DFT results

With RPBE, we obtain for the (10-13) surface of Fe2Co3Ga [P-3m1] a surface formation energy of 2.00 J/m2.
Calculations on the (100) NiGaGe surface [F-43m] (spin polarization neglected) with r²SCAN yield a surface formation energy of 1.49 J/m2.
With r²SCAN, we obtain for the (20-21) MgZn2-type ZrOs2 surface a surface formation energy of 2.92 J/m2.
With r²SCAN, we obtain for the (101) PrMg8Zn4 surface [I4/mmm] a surface formation energy of 0.95 J/m2.
With r²SCAN, we obtain for the (20-21) YPdIn surface [P-62m] a surface formation energy of 1.20 J/m2.
With r²SCAN, we obtain for the (20-25) Cr3N2 surface [R-3c] a surface formation energy of 1.77 J/m2.
With r2SCAN+rVV10, we obtain for the (100) La2ScSi2 surface [P4/mbm] a surface formation energy of 1.30 J/m2.
With r²SCAN, we obtain for the (111) surface of Nb3V [Cmcm] a surface formation energy of 2.36 J/m2.